Computed values

HSE06@PBE gives cubic Mg1 S2 [Pa-3, cubic] a calculated E_gap of 3.53 eV. PET-OMAD-S (machine-learned potential) predicts that monoclinic Pd1 Ta5 [C2/m, monoclinic] has a formation energy of -0.09 eV/atom.